Computed values

According to PET-MAD (a learned potential), S hopping along Ge(for Si¹⁺)-Te(for O)-Ge(for Si⁴⁺) at a Si(111)/SiO2 interface, model C (across 30: Si-O-Si 144°) has a reaction energy ΔE for the diffusion step of 0.490 eV and an activation barrier Ea for the diffusion jump of 1.33 eV.